We ran r2SCAN+rVV10 on MgInGaTe2Se2 (space group C2) and found that its atomic volume is 29.9 A^3/atom.

When PrNdW2N6 (space group P21/m) is calculated with r2SCANh, the atomic volume is 16.2 A^3/atom.